Simulation summary

Formula  Space group  System  Method  DOS within ~0.2 eV of E$_{F}$ [states/eV per atom]  E(ε) − E(0) [meV per atom]  Direction-averaged in-plane stress σ$_{ip}$ (positive for tension) [GPa]
PdNiTe$_{4}$  P2/m, monoclinic  -3% (001) biaxial strain  PBE+D3(BJ)  0.480  15.02  -3.670